Calculations on BiYNa2Se4 (P2/m, monoclinic) (on the lattice of Na2AcBiSe4) with B3PW91 yield a calculated smallest valence-to-conduction band gap at the same k-point of 2.611 eV.

With PET-MAD-S 1.6 (machine-learned potential), we obtain for Cu7AgP4 (P-43m) a Voigt–Reuss–Hill shear modulus of 34.06 GPa, a VRH Young's modulus of 93.11 GPa, a highest Γ-point phonon frequency of the simulation cell of 352.9 cm^-1, an enthalpy of mixing ΔH_mix from the Fm-3m end members Cu2P and Ag2P of 33.72 meV per atom, a Voigt-Reuss-Hill Poisson ratio ν_VRH of 0.367 and an aggregate compressional wave velocity VP of 4.944 km s⁻¹.